DFT results

Compound	Symmetry	Functional	Result
AcNpO5	Immm	r2SCAN meta-GGA	me*[100] 44 m0
Na3SmTb2S6	C2/m	r2SCAN meta-GGA	me*[100] 0.49 m0; electron effective mass along the b axis 0.49 m0; effective electron mass along c* 0.71 m0
triclinic Cr2Ti7O17 (chromium titanium oxide)	P-1, triclinic	r²SCAN+U	me* at 6° from b 0.86 m0; electron eff. mass (6° off the (100) normal) 5.2 m0
monoclinic LiFeF5 (lithium iron fluoride)	C2/c, monoclinic	r²SCAN+U	electron effective mass along the b axis 3.0 m0; [101]-direction electron mass 6.1 m0